Ti$_{4}$N$_{5}$ (titanium nitride) [I4/m], Nb as a dilute alloying solute by r2SCAN meta-GGA → solution energy of Nb on the Ti site -2.88 eV, heat of solution of niobium on the titanium sublattice at the solubility limit 0.01 eV, misfit volume of substitutional niobium on the titanium sublattice 2.7 Å3